Simulation summary

Crystal, Space group, Case, Theory, Remark, Result, experiment
rhombohedral NaZr3O2N2, R-3m, -, r2SCAN, -, volume 12.2 Å³/atom, -
triclinic Dy16O23(O2), P1, -, r2SCAN, -, hole self-trapping energy 1.21 eV; depth of the self-trapped hole's level 2.65 eV, -
orthorhombic MgRe2N4, Cmm2, -, HSE06, -, theoretical least direct gap 1.52 eV; theoretical band gap with spin-orbit coupling 0.96 eV, -
monoclinic ordered Hg0.25Zn0.75P2, Pc, -, HSE06, -, theoretical least direct gap 1.35 eV; theoretical band gap with spin-orbit coupling 1.35 eV, -
Li2CdGeO4, Pc, -, SCAN, -, magnetic moment 0.00 μB/atom, -
tetragonal ordered In2Se2.5S0.5, I-4m2, Ag interstitial (Ag_i), r2SCAN+rVV10, -, volume that one added Ag atom takes up 12.6 Å³; change of the cell's net moment with one Ag atom added 0.00 μB, -
triclinic CsLiAl4Sb2Te4, P1, -, HSE06, -, theoretical least direct gap 1.86 eV; theoretical band gap with spin-orbit coupling 1.72 eV, -
hexagonal Ba5W4O15, P63/mmc, -, r2SCAN+rVV10, -, formation energy -2.83 eV/atom, -
rhombohedral CaMgSe2, R-3m, -, r2SCAN, -, volume 23.2 Å³/atom, -
cubic Ba2PdGeO6(110) surface, Fm-3m, -, r2SCAN+rVV10, -, work function 5.86 eV, -
tetragonal Ba2Sc2O5(001) surface, P4/mmm, -, r2SCAN, -, surface energy 0.82 J/m2, -
monoclinic Al6SnO11, C2/m, -, r2SCAN, -, bulk modulus 175 GPa, -
monoclinic V13S24, C2/m, -, r2SCAN, -, formation energy -1.08 eV/atom, -
orthorhombic K3Al3Sb4, Pnna, -, HSE06, -, theoretical least direct gap 1.49 eV; theoretical band gap with spin-orbit coupling 1.33 eV, -
monoclinic CaScInTeSe6, C2, -, r2SCAN+rVV10, -, density 4.86 g/cm³; energy above competing phases 49 meV/atom; cohesive energy 3.86 eV/atom, -
KSr2YPtZn3, P3m1, -, r2SCAN, -, mean surface energy of the equilibrium shape 0.37 J/m²; share of the equilibrium shape on its main form of face 62 %; flatness of the equilibrium shape 3.28; elongation of the equilibrium shape 1; sphericity of the equilibrium shape 0.73; formation energy of a 5 nm particle -0.344 eV per atom, -
tetragonal Pb15GdGeS15, I4mm, -, r2SCAN, the magnetic order is undecided, largest atomic moment 6.97 μB; magnetisation 0.10 T; size of the spin polarisation at Fermi level 6 %; lead of parallel spins over the best other order -1 meV per magnetic atom, -
cubic Sm3Ru4Ge13, Pm-3n, compare: mixture, PBEsol against the same mixture, -, energy in PBEsol above the mixture of its competing phases 1 meV per atom, -
ReB2-type RuB2(10-10) surface, -, -, r2SCAN, -, adsorption energy of whole H2O in r2SCAN -0.65 eV, -
chalcopyrite ZnSnN2, -, -, "the study of doping limits (r2SCAN, against HSE06's band edges)", -, p-type doping limit above the valence-band top 0.86 eV; n-type doping limit below the conduction-band bottom -1.14 eV, -
orthorhombic RbV4O10(001) surface, Cmcm, -, r2SCAN, -, work function 5.34 eV, -
tetragonal Ti8C2N5, P41212, -, r2SCAN, -, density 5.12 g/cm³; energy above competing phases -21 meV/atom; cohesive energy 6.78 eV/atom; states at Fermi level 0.29 per eV per atom, -
rhombohedral Ho6Ni13Ga3, R-3m, -, r2SCAN, 4f moments left out; the magnetic order is undecided, magnetic moment 0.00 μB/atom, -
tetragonal Pd4Cu4Al, I4/mmm, -, r2SCAN, -, formation energy -0.32 eV/atom, -
orthorhombic RuBi2(010) surface, Pnnm, -, r2SCAN+rVV10, -, work function 4.43 eV, -
orthorhombic Ge2WO6, Cmmm, -, r2SCAN+rVV10, -, formation energy -1.92 eV/atom, -
monoclinic RbNaIn2F6, Pc, -, r2SCAN+rVV10, -, volume 16.0 Å³/atom, -
SrAl2ThO6, Fm-3m, -, r2SCAN, -, theoretical band gap 4.29 eV, -
tetragonal HgZn11Ga4S16Cl4, P-4, -, r2SCAN+rVV10, -, shear modulus 22 GPa; Young's modulus 56 GPa, -
Fe4Ir3Al, P21/m, -, r2SCAN, -, magnetic moment 1.76 μB/atom, -
BN, Fmm2, -, "the RPA on parting layers (on PBEsol's orbitals, with r2SCAN+D4's spacing and relaxation)", -, exfoliation energy by the RPA 15.8 meV/Å², -
CoGe2, Fm-3m, -, r2SCAN, -, density 7.72 g/cm³; energy above competing phases 62 meV/atom; cohesive energy 4.17 eV/atom; states at Fermi level 0.42 per eV per atom, CoGe2 (face-centered orthorhombic): density 7.5 g/cm³